First-principles data

Sc3Nb3Rh4In6 (Amm2) | PBEsol | volume 18 Å³/atom
AgAu5Sn4Sb4 (P-1), under 4 GPa | PBEsol | volume 23 Å³/atom
VAs (vanadium arsenide) (I4_1md) | SevenNet-0 (machine-learned potential) | volume 15 Å³/atom
Ba10N4SeS3 (P1) | PBEsol | volume 30 Å³/atom
Ni5TlP (P4/mmm) | LDA | volume 12 Å³/atom
Al4ZrTiO10 (Amm2) | r2SCAN | volume 11 Å³/atom
Fr2KInCl6 (Fm-3m) | SCAN | volume 33 Å³/atom
CdHgZn2Te4 (Aem2), ordering with Cm symmetry, 62% of pairs unlike | PBEsol | volume 31 Å³/atom